Q: What does r²SCAN+SOC give for SrYAl4 in F-43m, #216 (+1% biaxial strain in the (110) plane)?
A: The volume is 22.0 Å³/atom.

Q: What does r²SCAN give for Al4As3Sb in Pmm2, #25 (at 3 GPa)?
A: The volume is 23.5 Å³/atom.

Task: estimate the LDA result for AgBS2 in I-42d, #122.
Answer: volume 15.3 Å³/atom

Task: estimate the r²SCAN+D3(BJ) result for RbAgH2Br4 in I222, #23.
Answer: volume 26.9 Å³/atom

Task: estimate the vdW-DF2 result for CdPbAs2 in P-4m2.
Answer: volume 34.4 Å³/atom

Q: What does LDA give for Ta4Nb3 in P6/mmm?
A: The volume is 17.6 Å³/atom.

Q: What does HSE06 give for VCo2Zn in P4/mmm, #123?
A: The volume is 11.4 Å³/atom.

Task: estimate the EAM (force field) result for Pd5Pt in P4/mmm.
Answer: volume 14.7 Å³/atom

Q: What does PBEsol give for MgHgS2 in I-42d, #122?
A: The volume is 23.8 Å³/atom.

Task: estimate the r²SCAN result for Ba3Bi2 in P-3m1, #164.
Answer: volume 47.0 Å³/atom

Q: What does SevenNet-0 (machine-learned potential) give for Al4AsS3 in I4/mmm?
A: The volume is 16.8 Å³/atom.

Q: What does MACE-MPA-0 (machine-learned potential) give for Au2Sb in Fm-3m, #225?
A: The volume is 23.5 Å³/atom.

Task: estimate the r²SCAN result for Zr6C3N2 in C2/m, #12.
Answer: volume 13.9 Å³/atom

Q: What does r²SCAN give for half-Heusler HfPtGe (+2.4% biaxial strain in the (111) plane)?
A: The volume is 19.8 Å³/atom.

Task: estimate the PBEsol result for V3Cu2 in I4/mmm, #139.
Answer: volume 12.3 Å³/atom

Task: estimate the HSE06 result for Cs3Au3P2 in R-3m, #166 (+2.25% uniaxial strain along [11-20]).
Answer: volume 33.7 Å³/atom